Calculated properties

r²SCAN shifted to the HSE06 gap run on Ba1 S5 Y2 Zn1 in I4/mcm, tetragonal finished: calculated onset–gap separation (E_onset − E_gap) = 0.86 eV, threshold energy for direct absorption of 10 per micrometer = 3.51 eV, absorption coefficient at 589 nm from direct transitions = 0.00 per μm, limiting efficiency of a 0.5-micrometre-thick solar cell based on the direct absorption spectrum = 4.9 %
r²SCAN+rVV10 run on C16H11NO2 in P-1 finished: C11 = 18.8 GPa, C12 = 12.8 GPa, C13 = 18.4 GPa, C22 = 35.4 GPa, C23 = 27.5 GPa, C33 = 48.2 GPa
r²SCAN+U run on Ruddlesden-Popper K3Mn2F7 finished: m_e* (DOS) = 0.55 m0, N_c at 300 K = 1e+19 per cm³, splitting between the lowest CB and the next like-spin CB = 1.34 eV, m_h = 38 m0, density of states effective mass of holes = 26 m0, valence-band effective DOS at 300 K = 3.4e+21 per cm³
DFT (r2SCAN) run on Fe2 Ir1 Nb1 in P4/mmm, tetragonal finished: average Bader volume per Nb atom = 12.6 Å^3, average Bader volume per Fe atom = 11.5 Å^3, average Bader volume per Ir atom = 19.3 Å^3
r²SCAN+rVV10 run on C15H12N4O4S in P-1, triclinic finished: C 2p PDOS per atom integrated over occupied states = 2.7, carbon 2p band centre (filled states only, valence band top at zero) = -5.04 eV, H 1s PDOS per atom integrated over occupied states = 0.7, hydrogen 1s band centre (filled states only, valence band top at zero) = -6.20 eV, O 2p PDOS per atom integrated over occupied states = 4.5, oxygen 2p band centre (filled states only, valence band top at zero) = -3.72 eV
r²SCAN+rVV10 run on C5H5Ag2Cl2NS in P2_1/c, monoclinic finished: electron mass parallel to the a-axis = 3.0 m0, out-of-plane (⊥ ab) electron effective mass m* = 8.3 m0, electron effective mass along [010] = 26 m0
r²SCAN+U run on Fe2V2O7 in C2/m finished: incompressibility = 117 GPa
DFT (r2SCAN) run on Y2IrGa in P4/mmm finished: average Bader volume per Y atom = 15.1 Å^3, average Bader volume per Ir atom = 30.1 Å^3, average Bader volume per Ga atom = 24.4 Å^3
DFT (r2SCAN) run on Fe1 Ge4 La2 Mn3 in P-4m2, tetragonal finished: first-neighbor distance r(Fe–Ge) = 2.49 angstrom, first-neighbor distance r(Mn–Ge) = 2.49 angstrom, first-neighbor distance r(La–Ge) = 3.27 angstrom
r²SCAN+rVV10 run on C8H7NS in P2_1, monoclinic finished: E above hull = 234 meV/atom, cohesive energy (E_coh) = 5.00 eV per atom, ρ_calc = 1.39 g/cm³
DFT (r2SCAN) run on Li4 P2 Pd1 S8 in P-1, triclinic finished: Pd 4d PDOS per atom integrated over occupied states = 8.9, palladium 4d band centre (filled states only, valence band top at zero) = -2.14 eV, P 3p PDOS per atom integrated over occupied states = 2.8, S 3p PDOS per atom integrated over occupied states = 4.7, sulfur 3p band centre (filled states only, valence band top at zero) = -2.60 eV
DFT (r2SCAN) run on AgCuSe in Cm finished: m_e* (DOS) = 0.41 m0, N_c at 300 K = 6.6e+18 per cm³, energy offset of the second conduction band from the first = 0.53 eV, m_h = 0.80 m0, density of states effective mass of holes = 1.8 m0, valence-band effective DOS at 300 K = 6.3e+19 per cm³
hybrid DFT (HSE06) run on NaCrBr4 in C2/m finished: calculated band gap = 2.3 eV
DFT (r2SCAN) run on Au1 Rb3 Si4 in Pmmn, orthorhombic finished: hole effective mass along [001] = 0.19 m0, m*_h,a = 3.1 m0, m_h* along b = 45 m0
DFT (r2SCAN) run on Ce6 Hg1 Ru2 in C2/m, monoclinic finished: Ce 5d projected DOS at the Fermi level (states/eV per Ce atom) = 0.57, Ce 4f projected DOS at the Fermi level (states/eV per Ce atom) = 1.55, Ru 4d projected DOS at the Fermi level (states/eV per Ru atom) = 0.19, Hg 5d projected DOS at the Fermi level (states/eV per Hg atom) = 0.028
DFT (r2SCAN) run on Ag1 Mo1 Pd4 in Pmmm, orthorhombic finished: volume per atom = 15 Å3/atom
r²SCAN+rVV10 run on Ba5P3H in P63/mcm finished: ρ_calc = 4.73 g/cm³
DFT (r2SCAN) run on P1 Sc1 Zr2 in Cmcm, orthorhombic finished: imaginary part of the dielectric constant due to interband transitions at 3 eV = 12, imaginary part of the dielectric constant due to interband transitions at 5 eV = 9.8
r²SCAN+rVV10 run on Tl2(SH)Cl in P21/m finished: first-neighbor distance r(H–S) = 1.35 angstrom, first-neighbor distance r(Tl–Cl) = 2.93 angstrom, first-neighbor distance r(Tl–S) = 3.09 angstrom
DFT (r2SCAN) run on Ga2 Mg2 Pd3 in C2/m, monoclinic finished: mean Bader charge on magnesium atoms = 1.60 e, mean Bader charge on palladium atoms = -1.05 e, mean Bader charge on gallium atoms = -0.02 e
DFT (r2SCAN) run on Al1 F3 in Cmcm, orthorhombic finished: electron mass parallel to the a-axis = 0.59 m0, electron effective mass along [010] = 0.59 m0, effective electron mass in the c direction = 0.59 m0
r²SCAN+U run on Mn1 Mo1 O6 Ra2 in Fm-3m, cubic finished: first-neighbor distance r(Mo–O) = 1.93 angstrom, first-neighbor distance r(Mn–O) = 2.22 angstrom, first-neighbor distance r(Ra–O) = 2.94 angstrom
DFT (r2SCAN) run on Ca3ZrZn4 in P4/mmm finished: imaginary part of the dielectric constant due to interband transitions at 3 eV = 9.5, imaginary part of the dielectric constant due to interband transitions at 5 eV = 4.8
DFT (r2SCAN) run on O1 S2 Sr3 in C2/c, monoclinic finished: C44 = 31.1 GPa, C55 = 36.1 GPa, C66 = 29.2 GPa, C15 = 0.7 GPa, C25 = 0.5 GPa, C35 = 0.8 GPa
r²SCAN+rVV10 run on Ba2SiP4 in Pnma finished: valence-band separation E_v1 − E_v2 = 0.00 eV
DFT (r2SCAN) run on AgCuPuS3 in P-1 finished: Ag 4d projected DOS at the Fermi level (states/eV per Ag atom) = 0.015, Cu 3d projected DOS at the Fermi level (states/eV per Cu atom) = 0.21, Pu 6d projected DOS at the Fermi level (states/eV per Pu atom) = 0.048, Pu 5f projected DOS at the Fermi level (states/eV per Pu atom) = 1.69, S 3p projected DOS at the Fermi level (states/eV per S atom) = 0.10
DFT (r2SCAN) run on Cu1 Mg2 Pt1 Sc2 Zn2 in P-4m2, tetragonal finished: Sc 3d PDOS per atom integrated over occupied states = 2.3, occupied Sc 3d band center relative to the Fermi level = -1.88 eV, Pt 5d PDOS per atom integrated over occupied states = 9.2, occupied Pt 5d band center relative to the Fermi level = -3.49 eV, Cu 3d PDOS per atom integrated over occupied states = 9.8, occupied Cu 3d band center relative to the Fermi level = -3.07 eV
DFT (r2SCAN) run on FrLa(SeO4)2 in P-3 finished: La 5d PDOS per atom integrated over occupied states = 1.1, lanthanum 5d band centre (filled states only, valence band top at zero) = -2.98 eV, La 4f PDOS per atom integrated over occupied states = 0.2, lanthanum 4f band centre (filled states only, valence band top at zero) = -1.76 eV, Se 4p PDOS per atom integrated over occupied states = 1.4, selenium 4p band centre (filled states only, valence band top at zero) = -4.90 eV
r²SCAN+rVV10 run on C14H15ClN2O in P-1, triclinic finished: E_form = -0.2 eV per atom
DFT (r2SCAN) run on CaCu6Ge2 in P4/mmm finished: Ca 3d projected DOS at the Fermi level (states/eV per Ca atom) = 0.25, Cu 3d projected DOS at the Fermi level (states/eV per Cu atom) = 0.11, Ge 4s projected DOS at the Fermi level (states/eV per Ge atom) = 0.048, Ge 4p projected DOS at the Fermi level (states/eV per Ge atom) = 0.35
DFT (r2SCAN) run on Ge2 Pd1 Sc6 in P-62m, hexagonal finished: Ge NQCC (absolute value) = 16.7 MHz, Ge NQR frequency ν_NQR (highest line) = 2.79 MHz
DFT (r2SCAN) run on Mg1 Ru2 Y2 in C2/c, monoclinic, 99Ru Mössbauer resonance finished: chemical isomer shift of Ru relative to ruthenium metal = 0.13 mm/s, e²qQ for Ru = 0.19 mm/s, principal component of the electric field gradient at the ruthenium site = 2.44 ×10²¹ V/m², electric field gradient asymmetry η at the ruthenium nucleus = 0.56